At the PBE level, Li2TaNbO6 (R3) shows a mixing enthalpy with respect to R3c LiNbO3 and R3c LiTaO3 of 3.133 meV per atom.